Computed values

r²SCAN predicts that a free-standing [2-1-10] nanowire (d = 1.18 nm) of TaSi2 (tantalum disilicide) (#180) (36-atom Ta12Si24 repeat unit, axial transport at 300 K, atomic-sphere projection) (remark: partly reconstructed from the ideal cut; magnetic here, unlike the bulk, perhaps spuriously) has a ballistic conductance projected onto the under-coordinated atoms, normalised to the total of 82.0 %. transition-state theory on rev-vdW-DF2//r2SCAN+rVV10 gives the etch step (*NH)2(*O)Si(OH) + HF(g) + H2O(g) → (*NH)2SiF(OH) + *OH + H2O(g) (HF breaking the Si-O back bond, with H2O as the proton's relay) on amorphous Si2N2O with NH2, OH and NH surface densities of 1.7, 3.4 and 3.4 nm⁻², respectively (attack on the 1.66 Å bond of the Si with pre-reaction bonds to O (1.62, 1.66 Å) and N (1.70, 1.73 Å), in a cell of 1.18 nm²) (remark: r2SCAN+rVV10 missed its lab check on barriers; a lower path may exist; its edge-sharing tetrahedra may be unusually reactive; one patch of a glass that a learned potential made; one site of one small amorphous model; the surface is metastable, as it has a lower form) a log10 of the rate constant in s⁻¹ for reaction from the adsorbed state at 25 °C of -27.5, a log10 of the rate constant in s⁻¹ for reaction from the adsorbed state at 250 °C of -10.7 and a log10 of the rate constant in s⁻¹ for reaction from the adsorbed state at 600 °C of -1.8. HSE predicts that gold at a substitutional site in C (carbon) (#227) (-2 charge state, S = 1/2, symmetry close to Cs) has a total gold spin population of 0.26 electrons and a total carbon spin population of 0.74 electrons. RPBE + harmonic transition-state theory on rescaled r2SCAN geometries and vibrations gives interstitial I diffusion in cubic rhodium aluminide (RhAl) (Pm-3m) (under 1 bar of I2, as if the solution stayed dilute and no compound formed) (remark: not checked against measurements; the small cell strains the interstitial, raising its energy; the small cell strains the saddle, raising its energy) a log₁₀[Φ/(atoms m⁻¹ s⁻¹)] at 100 °C of -146.6, a log₁₀[Φ/(atoms m⁻¹ s⁻¹)] at 400 °C of -73.6 and a log₁₀[Φ/(atoms m⁻¹ s⁻¹)] at 800 °C of -39.7. GGA-PBEsol gives the band of the antisymmetric Mo-F stretch of F bonded to Hf and Mo (one mode per cell) at the reacting site after the step MoF6 → MoF5* + F* on bare monoclinic HfO2(-111) (1.3 nm² cell) (remark: such values missed their lab check in r2SCAN+rVV10; other bonds also changed, which the equation doesn't show; the product may have lower forms; less sure, as it couples to atoms that were held) a band position (harmonic approximation) of 396 1/cm. PBEsol ΔSCF on r2SCAN+rVV10 geometries gives an F atom (bonded to S; one of 4 alike) of intact adsorbed SF4 on bare Si(100), with buckled dimers (p(2×2)) (coverage 0.85 per nm²) (remark: not checked against measurements; at best metastable, as a reacted form is lower) a F 1s binding energy shift with respect to the mean F bonded to S in the free SF4 molecule (4 atoms) of -4.22 eV. HSE gives molybdenum incorporated on the gallium sublattice in hexagonal gallium mononitride (charge +1, spin 1, about C3v symmetry, nucleus: N with 3 Ga at 1.98 Å and 1 Mo at 2.02 Å, 2.02 Å from the atom with the most spin) a ¹⁴N isotropic hyperfine coupling constant of -2.56 MHz, a nitrogen-14 anisotropic hyperfine parameter (A∥ − a)/2 of -1.06 MHz, a quadrupolar coupling constant CQ for nitrogen-14 of -0.21 MHz, an EFG asymmetry parameter η of 0.00, a spin density integrated over the atom's Voronoi cell of 0.072 electrons and a s-orbital spin population in the atom's PAW sphere of -0.001 electrons. rev-vdW-DF2 + harmonic transition-state theory predicts that H migration (inward) at NiAl(100) (Al termination) (surface → subsurface (0–2.15 Å) step for the most weakly bound of 10.6 H nm⁻² (7/cell), between the most stable sites of each, other adatoms on the surface, no tunneling) (remark: not checked against measurements) has a log₁₀ k (T = 200 °C, k in s⁻¹) of 5.1, a log₁₀ k (T = 300 °C, k in s⁻¹) of 6.4 and a log₁₀ k (T = 400 °C, k in s⁻¹) of 7.3. rev-vdW-DF2 gives the band of the O-H stretch of weakly hydrogen-bonded OH bonded to Si (one mode per cell) at the reacting site before the step O-Ru(C5H5)* + H2O + H2O → O-Ru(OH)* + CpH + H2O (earlier: RuCp2 binds at O-H and loses Cp as CpH) on α-cristobalite SiO2(101) surface with 4.9 single silanol groups per nm² (supercell cross-section 1.6 nm²) (remark: such values missed their lab check in r2SCAN+rVV10) a band position (harmonic approximation) of 3525 1/cm. PBE0-D3(BJ) on r2SCAN+rVV10 geometries gives the reaction Ge-Se + HBr → Ge-Br + H-Se of one molecule with one Ge-Se bond in amorphous phase of GeSe2 (at one 2.51 Å bond picked as typical, with the attacked Ge bonded to 3 Se and 1 Ge, and the leaving Se to 3 Ge at angles of 105° and 111° to the bond) (remark: barely checked against measurements; a learned potential made the glass; probably about 0.2 eV too low, to judge by coupled cluster on molecules; the highest of 2 saddles; a higher saddle may lie on the way) a barrier height ΔE‡ relative to the infinitely separated molecule and glass of 0.83 eV and an activation energy relative to the molecule's lowest-energy state next to the bond of 1.41 eV. PBEsol ΔSCF on HSE06 geometries gives an O atom (bonded to 1 H at 0.98 Å and 2 Hf at 2.22 to 2.32 Å; bonded to the added H; 5.7 Å into the amorphous HfO2 from the interface) at interstitial H (charge +1; 5.6 Å into the amorphous HfO2 from the interface) in a stack of amorphous In3GaZn2O8 with an amorphous HfO2 overlayer (remark: atoms' shifts narrowly missed their lab check; one small model of the interface) a core-level shift (CLS) of O 1s from its mean binding energy inside the pristine (defect-free) amorphous HfO2 of 1.56 eV, an initial-state term of the O 1s XPS chemical shift, measured from the mean peak position within the amorphous HfO2 layer of the model without the defect of 1.01 eV and an O 1s final-state shift, referenced to the mean peak position in the interior of the pristine amorphous HfO2 of 0.55 eV. r²SCAN predicts that Pd on Cd's site in zinc-blende CdTe (F-43m) (net spin 3 μB at charge +1 and 2 μB at charge 0) (remark: this method missed its lab check) has a trap level Et − Ev (1+/0) of 0.12 eV and a trap depth Ec − Et (1+/0) of 1.06 eV. optB88-vdW//rev-vdW-DF2 predicts that CH3OH adsorbed on Ru(10-15) precovered with 2.4 Me-amd per nm² (1.69 nm² cell, Me-amd: N,N'-dimethylacetamidinate) (remark: the same calculation in rev-vdW-DF2 missed its lab check on clean surfaces; the clean surface's cell may differ in width) has a change in adsorption energy relative to the clean surface (positive = weaker binding) of 0.26 eV. LC-ωPBE-D3(BJ)/SMD//B3LYP-D4 predicts that the reaction of the F⁻ anion with MoO2(OH)–OMoO2OH (model compound for MoO3) that cleaves the Mo–O linkage in water (2 addl. explicit H2O, 1 M etchant, alt. path (not lowest found), ligand association at the metal first) (remark: this method missed its lab check; the metal has fewer neighbors than in many solids, so may react far more easily than its film; the metal may hold too few waters; ωB97M-V's barriers on metals are below measured ones; forms with a further bridge, which can be much lower, were left out) has an overall free-energy barrier ΔG‡ (25 °C, largest climb from the reactants or any earlier minimum) of 44.4 kJ mol⁻¹. RPBE//rev-vdW-DF2 gives the reaction AlH(CH3)2* → AlH(CH3)* + CH3* on Al-terminated Al3Ta(110) precovered with 8.6 Cl per nm² (1.4 nm² cell) (remark: this method puts whole depositions too far uphill; the surface itself rearranges; the layer rearranges into a lower form than its reference; an adsorbed state may be short-lived; the layer has a lower arrangement that the search missed; may include a further rebuilding of the surface) a reaction energy relative to isolated adsorbed species, without coadsorbate interactions of 0.47 eV. r2SCAN on r2SCAN+rVV10 geometries gives an F atom (bonded to N; one of 3 alike) of intact adsorbed NF3 on hydroxylated m-ZrO2(-111) slab with 4.5 bridge-bonded OH per nm² of surface (surface coverage 0.75 nm⁻²) (remark: at best metastable, as a reacted form is lower; less sure, as electrons probably drifted into a level that the hole pulls down) a net Bader charge of the core-ionized fluorine atom, core-hole charge included of 0.19 e and a screening electrons gained by the adsorbate with the core hole (Bader count, which overstates charge transfer) of 0.34. HSE predicts that bismuth incorporated on the silicon sublattice in beta-trisilicon tetranitride (charge -2, spin 1/2, about Cs symmetry, nucleus: N with 3 Si at 1.74 to 1.75 Å, 3.3 Å from the atom with the most spin, mean of 2 alike) has a p-orbital spin population in the atom's PAW sphere of 0.008 electrons. r²SCAN gives an O atom (bonded to 4 In; 3.10 Å from the defect) at an O vacancy holding one H (charge -1; as H on metal; the missing O was bonded to 3 In; nearest metals In at 2.1 Å, In at 2.2 Å, In at 2.3 Å, Zn at 3.1 Å and Zn at 3.2 Å) in non-crystalline In-Zn oxide of metal composition In:Zn = 1:1 (remark: not checked against measurements; a learned potential made the glass; it may ionize in a larger cell; metals trap two of the electrons, and in HSE06 such forms are almost never as stable as charge +1; without the cell's charged background, about 0.2 eV higher per unit of positive charge; with the core hole its sign may differ) an initial-state ΔBE(O 1s) vs. the O mean in the defect-free film of 0.02 eV and a ΔEB(O 1s, initial state) with respect to the same site in the defect-free cell of 0.04 eV. a collision-limit estimate on ωB97M-V//PBE0-D3(BJ) predicts that the gas-phase reaction Mg(C5Me5)2 → Mg(C5Me5) + C5Me5 (remark: not checked against measurements) has a maximum possible log10 k∞ at 200 °C, k∞ in s⁻¹ of -15.2, a maximum possible log10 k∞ at 300 °C, k∞ in s⁻¹ of -8.9 and a maximum possible log10 k∞ at 400 °C, k∞ in s⁻¹ of -4.5. r²SCAN gives an In atom (bonded to 6 O at 2.08 to 2.38 Å) in amorphous In-Ga-Zn oxide (In:Ga:Zn = 10:1:1) (defect-free, quenched sample 6) (remark: such values missed their lab check, which had only other elements; a learned potential made the glass) a nuclear quadrupole interaction constant C_Q(¹¹⁵In) of -239 MHz and an EFG asymmetry parameter η of 0.61. r²SCAN predicts that Cr-substituted GaN in the rocksalt structure (Cr cation-site fraction 25%) (stress-free, Ga36Cr12N48 SQS supercell, one configuration) (remark: not checked against measurements; an electronic state is unsure) has an a of 4.211 Å. PBEsol on rescaled r2SCAN geometries predicts that a free-standing [010] nanowire (d = 0.93 nm) of ruthenium silicide (Ru2Si) (#62) (21 atoms per unit cell, composition Ru14Si7) (remark: functionals differ widely on its moments) has a highest atom-resolved magnetic moment of 0.46 μ_B, a minimum local magnetic moment (negative if antiparallel to the largest) of -0.20 μ_B and a signed sum of atomic magnetic moments in the 21-atom cell of 0.57 μ_B. GGA-PBEsol predicts that a random distribution of Ru on the Mo sublattice of Mo (molybdenum) (#229) (12.0 for every 100 atomic sites of the perfect crystal) has a typical Ru–Ru NN distance of 2.85 Å, a typical interatomic distance from ruthenium to the closest molybdenum atom of 2.65 Å and a typical Mo–Mo NN distance of 2.65 Å. TASK on r2SCAN geometries gives orthorhombic Pmc2₁ MgZnO2 with In at 2.6×10²¹ cm⁻³ on 12.5% of Mg sites (ordered alloy, periodically repeated neutral dopants, lattice constants fixed at the undoped r2SCAN values, no SOC) (remark: the same calculation in HSE06 missed its lab check) an optical band gap widening of the undoped host with the same number of electrons in the rigid-band model of 1.508 eV, a rigid-band conductivity effective mass of the pure host at the same free-electron density of 0.599 m_0 and an unscreened plasma energy of the undoped host in the rigid-band approximation at the same electron concentration of 2.47 eV.